DFT results

- amorphous Al2O3 on amorphous SiO2, O atom (bonded to 1 H at 1.00 Å and 2 Al at 1.85 to 1.92 Å; bonded to the added H; 2.6 Å into the amorphous Al2O3 from the interface) at an O vacancy with added 2 H (charge +2; 1.8 Å into the amorphous Al2O3 from the interface) in a stack: r²SCAN ΔSCF on HSE06 geometries (remark: atoms' shifts narrowly missed their lab check; one small model of the interface; includes a wider rearrangement of the stack) ΔBE(O 1s) vs. the interior mean of defect-free amorphous Al2O3 2.17 eV
- clean anatase TiO2(101), intact adsorbed MeSH, at a coverage of 0.86/nm²: r²SCAN on r²SCAN+rVV10 geometries adsorbate-induced vacuum level shift relative to the adsorbate-free surface -0.56 eV